| Formula | Method | Remark | Log10 of the forward rate constant in s⁻¹ (200 °C) | Log10 of the forward rate constant in s⁻¹ (300 °C) | Log10 of the forward rate constant in s⁻¹ (400 °C) |
|---|---|---|---|---|---|
| elementary step SiH3F* → SiH2F* + H* at the Ni/Si-terminated (111) surface of NiSi | harmonic transition-state theory on RPBE//rev-vdW-DF2 | no saddle was found on the path; the reactant is unbound in this method, so this means little | 10.2 | 10.6 | 11.0 |